In2Ga2P3As (Pmm2)
functional: HSE06@PBE
computed band gap: 1.33 eV

cubic Ba$_{2}$ZrHfO$_{6}$ (Fm$\bar{3}$m)
functional: HSEsol
computed band gap: 4.87 eV